Calculated properties

AuCu5Sn6 (P-31m), (11-20) surface, 10.8 Å film by HISS -> work function φ 4.53 eV
PtTe5 (P2/m), (100) surface, 5.1 Å film by vdW-DF3-opt2 -> work function φ 5.14 eV
(110)-oriented PdNi3B2 surface (Fmm2), 7.5 Å thick by SCAN+rVV10 -> work function φ 4.98 eV
Ti4Fe2As3, (010)-oriented film, ~11 Å thick ({10-10} of the parent hexagonal lattice) by optPBE-vdW -> work function φ 4.12 eV
(100)-oriented IrPd3 surface (I4/mmm), 5.8 Å thick by vdW-DF-cx -> work function φ 5.24 eV
(001)-oriented AgSn2Bi surface (P2_1/m), 11.1 Å thick by TASK -> work function φ 3.82 eV
NiAu2In (I4/mmm), (100) surface, 8.1 Å film by HSE06 -> work function φ 4.60 eV
SrLaAu3 (Cmcm), (001) surface, 6.9 Å film by r2SCAN+rVV10 -> work function φ 3.21 eV
(001)-oriented VCr3 surface (Cmcm), 4.0 Å thick by r2SCAN+rVV10 -> work function φ 4.74 eV
CoPt, (001)-oriented film, thickness ≈ 7 Å, Ni substituted for the outermost Pt by r2SCAN+SOC -> work function φ 4.78 eV
(100)-oriented ThCr2Si2-type GdIr2Si2 surface, 4.0 Å thick by PBEsol (remark: not the ground state) -> work function φ 4.51 eV
(110)-oriented Y2PtAg surface (P4/mmm), 9.9 Å thick by WC -> work function φ 2.67 eV
V2Te3, tellurium-site bismuth (site 1 of 3) in a sheet, x_Bi = 8.33% by BEEF-vdW (remark: doubtful) -> work function φ 4.69 eV
Ta4Mo3 (R-3m), (0001) surface, 13.1 Å film by r2SCAN -> work function φ 3.75 eV
(100)-oriented PdCu5 surface (Cmmm), 5.5 Å thick by EV93 -> work function φ 4.07 eV
(010)-oriented Ag5Cu4 surface (Fmm2), 11.8 Å thick by LDA -> work function φ 4.49 eV
(110)-oriented RuPtNiAl3 surface (P4mm), 4.3 Å thick by HISS -> work function φ 4.77 eV
(100)-oriented CaMgIn surface (P4/nmm), 4.4 Å thick by rev-vdW-DF2 -> work function φ 3.33 eV
Ti2PBi (P63/mmc), (11-20) surface, 5.4 Å film by vdW-DF2 -> work function φ 4.31 eV
CaLa2Pd (Pnma), (110) surface, 9.0 Å film by vdW-DF3-opt1 -> work function φ 2.91 eV
(010)-oriented ZrTi4Ir surface (C2/m), 6.7 Å thick by HSE06 -> work function φ 4.22 eV
(111)-oriented Hf6Al2N surface (Fm-3m), 15.0 Å thick by PBEsol -> work function φ 4.28 eV
(11-20)-oriented Mg6Pd2Cu surface (P-3m1), 4.6 Å thick by HSE06 -> work function φ 3.39 eV
SrMgAl4 (P6/mmm), (10-10) surface, 8.0 Å film by PBEsol -> work function φ 4.37 eV